IrI3(ads) on IrSi(011) (b < a < c setting) with outermost Si layer was studied in rev-vdW-DF2, where its minimum bond length from adsorbed-species iridium to surface silicon equals 2.38 Å, its minimum Ir(ads)-Ir(surf) bond distance equals 2.66 Å, its minimum bond length from adsorbed-species iodine to surface silicon equals 2.68 Å, its minimum bond length from adsorbed-species iodine to surface iridium equals 2.90 Å and its longest Ir-I bond length in the adsorbate equals 2.83 Å.